Calculated properties

HSE06 hybrid DFT predicts that CdBeSe2 in I-42d has a calculated band gap of 2.8 eV.

MVS gives AuCr2Se4 in Fd-3m (spins up-up-down-down) a calculated band gap of 0.0 eV.

r²SCANh predicts that Cd2Hg2SeTe3 in Amm2 has a calculated band gap of 0.5 eV.

HSE06 hybrid DFT predicts that SnIrMnTi in F-43m has a calculated band gap of 1.3 eV.

r2SCAN meta-GGA gives Sc2Ge2O7 in C2/m (on the lattice of Sc2Si2O7) a calculated band gap of 5.4 eV.

Experimentally, TiOBr (Pmmn) has a band gap of 1.65 eV (bulk). HSE06 hybrid DFT predicts that TiOBr in Pmmn has a calculated band gap of 0.0 eV.

HSE06 hybrid DFT gives Ir7Ge3Si in P-6m2 a calculated band gap of 0.0 eV.

OFR2 predicts that ZnSiSe in P3m1 has a calculated band gap of 0.0 eV.

r2SCAN meta-GGA predicts that BiLaZn2O6 in R-3 (+5.4% shear strain between [11-20] and [1-100]) has a calculated band gap of 2.1 eV.

DFT (PBEsol) predicts that VNbLu2O8 in C2 (at 4.5 GPa) has a calculated band gap of 2.6 eV.

DFT (PBEsol) predicts that NiPt3Si8 in Pm-3m has a calculated band gap of 0.0 eV.

SCAN+rVV10 gives Ge3Si3N8 in R3 (+1.5% biaxial strain in the (0001) plane) a calculated band gap of 3.0 eV.

r2SCAN meta-GGA predicts that SnAl2SrBa2Se9 in P-3m1 has a calculated band gap of 0.0 eV.

HISS predicts that YSi3 in Cmcm (at 2 GPa) has a calculated band gap of 0.0 eV.

DFT (PBEsol) gives LaY3Ge2Mo2O16 in C2 (+3% biaxial strain in the (010) plane, other dimensions held) a calculated band gap of 2.3 eV.

DFT-LDA predicts that AgH2OCl in Pmma has a calculated band gap of 1.3 eV.

LC-ωPBE gives Mo3WS12 in Cm a calculated band gap of 5.8 eV.

HSE12s predicts that CuAg7 in P4/mmm (+2% biaxial strain in the (110) plane) has a calculated band gap of 0.0 eV.

SCAN+rVV10 predicts that SnTa2ZrSe8 in P2/m has a calculated band gap of 0.0 eV.

LDA (VWN) gives CrMoIr2 in P2/m (on the lattice of CrFeIr2) a calculated band gap of 0.0 eV.

HSE06 hybrid DFT gives Zn4Sn3SiP8 in C2 (+2.4% biaxial strain in the (001) plane) a calculated band gap of 1.7 eV.

HSE06 hybrid DFT predicts that Ga4CoSc5 in P4/mmm has a calculated band gap of 0.0 eV.

HSE06 hybrid DFT gives ScY3O6 in R-3 a calculated band gap of 6.2 eV.

N12 gives Pd6FeMn2 in Fmmm (remark: not the ground state) a calculated band gap of 0.0 eV.

DFT (PBEsol) gives Fe3CrLi4O8 in P2/m (-2.4% biaxial strain in the (001) plane, other dimensions held) a calculated band gap of 0.0 eV.

r2SCAN meta-GGA gives MoTiTa2Si4 in Pmm2 a calculated band gap of 0.0 eV.

HSE06 hybrid DFT gives PbCN2 in P6_3/mmc (on the lattice of SnCN2) a calculated band gap of 1.1 eV.

HSE06 hybrid DFT predicts that PbPdF6 in R-3m has a calculated band gap of 3.4 eV.

AM05 gives Sn2CdNa6 in C2/m (-2% biaxial strain in the (100) plane) a calculated band gap of 0.0 eV.

vdW-DF2 gives Sc3RhGaAl2SnGe in Pm a calculated band gap of 0.0 eV.

r²SCAN+rVV10 predicts that NiCuCo4Ru6 in P3m1 has a calculated band gap of 0.0 eV.

SOGGA gives Hg6Ag2Sr in Immm (on the lattice of SrMg2Hg6) a calculated band gap of 0.0 eV.